First-principles data

Fm-3m Ag(111) on I-42m Cu2ZnGeS4(103) by r²SCAN+rVV10 with HSE06 band edges (remark: this method failed a lab check: a barrier's change between two metals on one substrate) -> electron barrier 0.896 eV, hole barrier 0.765 eV
ZrRh3(100)/InAs(100) interface by r²SCAN+rVV10 with HSE06 band edges (remark: this method failed a lab check: a barrier's change between two metals on one substrate) -> electron barrier -0.500 eV, hole barrier 0.791 eV
ZrO2(−111) (baddeleyite structure) with a Cu(111) overlayer by r²SCAN+rVV10 with HSE06 band edges -> electron barrier 1.63 eV [experimental value: Cu on ZrO2: Schottky barrier for electrons 3.25 eV (ALD film on (100) Si, internal photoemission)]
bcc W(110)/SrIn2P2(0001) interface by r²SCAN+rVV10 with HSE06 band edges (remark: this method failed a lab check: a barrier's change between two metals on one substrate) -> electron barrier 0.970 eV, hole barrier 0.0321 eV